At the HSE06 level, Ta at the Hf position adjacent to Zr at the Hf position in monoclinic hafnium oxide (P2$_1$/c) (charge 0, spin 1/2, about C1 symmetry, nucleus: Zr with 7 O at 2.04 to 2.28 Å, part of the defect, 3.4 Å from the atom with the most spin) (remark: hardly checked against measurements for such a metal; the isotropic part is numerically unsure by about 3 MHz; the isotropic part lacks core polarization) shows an A(⁹¹Zr) principal value (smallest in magnitude) of 2.88 MHz, a zirconium-91 principal hyperfine coupling (intermediate in magnitude) of 3.32 MHz and a largest-magnitude principal value of the ⁹¹Zr hyperfine tensor of 4.58 MHz.

At the HSE06 level, Mg on Zr's site next to a vacancy of O in monoclinic ZrO2 (P21/c) (charge -1, spin 1/2, on the O site with 3 Zr at a mean 2.09 Å, about C1 symmetry, nucleus: Zr with 6 O at 2.04 to 2.26 Å, with the most spin) (remark: hardly checked against measurements for such a metal; much of the isotropic part may be the PAW potential's error; the isotropic part is numerically unsure by about 3 MHz; the orbital term is left out, and may be large; the isotropic part lacks core polarization) shows an A(⁹¹Zr) principal value (smallest in magnitude) of -73.4 MHz, a zirconium-91 principal hyperfine coupling (intermediate in magnitude) of -88.0 MHz and a largest-magnitude principal value of the ⁹¹Zr hyperfine tensor of -128 MHz.

At the HSE06 level, La at the Zr position adjacent to Y at the Zr position in ZrSiO$_4$ (zirconium silicate) (I4$_1$/amd) (charge 0, spin 1, about C1 symmetry, nucleus: Zr with 8 O at 2.05 to 2.30 Å, 2.12 Å from the atom with the most spin) (remark: the defect's images may have set the spin's place; the isotropic part is numerically unsure by about 3 MHz; the isotropic part lacks core polarization) shows an A(⁹¹Zr) principal value (smallest in magnitude) of 5.03 MHz, a zirconium-91 principal hyperfine coupling (intermediate in magnitude) of 5.28 MHz and a largest-magnitude principal value of the ⁹¹Zr hyperfine tensor of 5.88 MHz.

At the HSE06 level, Mg at the Hf position adjacent to an O vacancy defect in HfZrO$_4$ (HZO) (Pc) (polar orthorhombic phase, Hf and Zr in alternate (001) planes, charge -1, spin 1/2, on the O site with 2 Hf and 1 Zr at a mean 2.11 Å, about C1 symmetry, nucleus: Zr with 6 O at 2.02 to 2.23 Å, with the most spin) (remark: the isotropic part is numerically unsure by about 3 MHz; the isotropic part lacks core polarization) shows an A(⁹¹Zr) principal value (smallest in magnitude) of -77.8 MHz, a zirconium-91 principal hyperfine coupling (intermediate in magnitude) of -84.3 MHz and a largest-magnitude principal value of the ⁹¹Zr hyperfine tensor of -117 MHz.

At the HSE06 level, Hf at the Al position adjacent to Zr at the Al position in alpha-alumina (R$\bar{3}$c) (charge +1, spin 1/2, about C3 symmetry, nucleus: Zr with 6 O at 2.02 to 2.18 Å, part of the defect and with the most spin) (remark: hardly checked against measurements for such a metal; much of the isotropic part may be the PAW potential's error; the isotropic part is numerically unsure by about 3 MHz; the orbital term is left out, and may be large; the isotropic part lacks core polarization) shows an A(⁹¹Zr) principal value (smallest in magnitude) of 5.49 MHz, a zirconium-91 principal hyperfine coupling (intermediate in magnitude) of 38.8 MHz and a largest-magnitude principal value of the ⁹¹Zr hyperfine tensor of 38.8 MHz.